[r2SCAN] Ho₃Pt₇Ge₄ (space group C2/m, no. 12): superconducting gap variation over the Fermi surface (r2SCAN) = 39 %, clean-limit coherence length (r2SCAN) = 300 nm, r2SCAN London penetration depth λL in the clean limit = 81 nm, λep⟨(ħω)²⟩ with the r²SCAN functional = 84 meV², Allen-Dynes logarithmic average frequency ωln calculated with the r2SCAN functional = 9.1 meV, depairing critical current density in the clean limit = 5.1 MA/cm²
[DD-r2SCANH] NdYBr3 (space group C2/m) (remark: 4f levels left out): theoretical electronic band gap = 1.32 eV
[r2SCAN] Y₅Au₂Si₂ (space group Cmce, no. 64), (2 0 1) face: γ_surf = 1.20 J/m2
[r2SCAN] Ti₆TaRh₅ (space group Immm, no. 71), (0 1 1) face: γ_surf = 2.22 J/m2
[HSE06] MgAl2SnAs4 (space group I-42m): theoretical electronic band gap = 1.90 eV
[HSE06] Cu₃TaTe₂S₂ (space group Cmm2, no. 35): theoretical electronic band gap = 2.02 eV
[r2SCAN] Nb₃P (space group P4₂/n, no. 86): ΔHf = -0.73 eV atom⁻¹
[r2SCAN] Tl2Te3 (space group C2/c), (20-1) surface: γ_surf = 0.22 J/m2
[Meep, on r2SCAN+rVV10 with the gap of HSE06] ZnSnSb2 (space group I-42d): image contrast of the mask's dense lines = 92.2 %, best focus (BF) difference between two pitches on the photomask = 13.7 nm
[r2SCAN+DMFT at 600 K with a fixed double counting, paramagnetic, with an assumed rate for phonons] Mn₃SnC (space group Pm-3m, no. 221): dc resistivity ρ at T = 600 K (DMFT) = 217 μΩ-cm, DMFT Seebeck coefficient at 600 K = 4.6 μV/K
[r2SCAN] LaPdZnSi2 (space group I-4m2): density = 6.69 g/cm^3, formation energy with respect to competing phases = -44 meV/atom, atomization energy per atom = 4.56 eV atom⁻¹, total DOS at the Fermi energy = 0.24 per eV per atom
[r2SCAN] Ba₂TaNb₄O₉ (space group P4/mmm, no. 123): volume per atom = 13.4 Å³ per atom
[r2SCAN+rVV10] MgCdGe2P4 (space group I-4): κL along a at 300 K (BTE, r2SCAN) = 13.90 W m⁻¹ K⁻¹, b-axis κl at T = 300 K obtained by solving the BTE with the r²SCAN functional = 13.90 W m⁻¹ K⁻¹, c-axis lattice thermal conductivity at 300 K from the Boltzmann transport equation with r2SCAN = 12.83 W m⁻¹ K⁻¹, Λ at κ_cum/κL = 0.5 (r2SCAN phonon BTE, 300 K) = 291.1 nm, directionally averaged lattice thermal conductivity κl at 300 K for a monoisotopic composition (Peierls–Boltzmann equation, r2SCAN) = 14.21 W m⁻¹ K⁻¹, τ_4ph⁻¹/τ_tot⁻¹ for heat-carrying modes (r2SCAN-BTE, T = 300 K) = 9.0 %
[r2SCAN] Mn₂As (space group P4/nmm, no. 129): shear modulus = 32 GPa, E-modulus = 83 GPa
[r2SCAN] LaMg₃Ga₂ (space group Cmmm, no. 65): magnetic moment = 0.00 μB per atom
[r2SCAN+rVV10] RbLiMnTe₂ (space group I-4m2, no. 119) (remark: without scattering by spins): κL along a at 300 K (BTE, r2SCAN) = 2.22 W m⁻¹ K⁻¹, b-axis κl at T = 300 K obtained by solving the BTE with the r²SCAN functional = 2.22 W m⁻¹ K⁻¹, c-axis lattice thermal conductivity at 300 K from the Boltzmann transport equation with r2SCAN = 1.00 W m⁻¹ K⁻¹, directionally averaged lattice thermal conductivity κl at 300 K for a monoisotopic composition (Peierls–Boltzmann equation, r2SCAN) = 1.84 W m⁻¹ K⁻¹, LTC in the direction of easiest heat flow at 300 K from the phonon Boltzmann equation at the r2SCAN level = 2.22 W m⁻¹ K⁻¹